DFT-LDA run on La4SbAs3 in Pm-3m finished: vt (polycrystal) = 2.502 km s⁻¹, Debye temperature from elastic constants = 269.0 K
DFT (PBEsol) run on Mo₂VN₃ in R32, No. 155 finished: DOS within ~0.4 eV of EF = 0.510 states/eV per atom, modulus of rigidity (Hill average) = 226.2 GPa, Hill Young's modulus EH = 564.8 GPa, ω_max(Γ) of the simulation cell = 608.3 cm⁻¹, ΔH_mix relative to MoN (P6̄m2) and VN (P6̄m2) = -28.22 meV atom⁻¹, Poisson's ratio (Voigt–Reuss–Hill average) = 0.249